Calculated properties

formula  space group  case  theory  result
Cu2 O7 Th1 Ti2  P42212, no. 94  (111) facet  r2SCAN  E_surf 1.1 J/m^2
Al2 As1 P1  P3m1, no. 156  -  r2SCAN  volume 22 Å³ per atom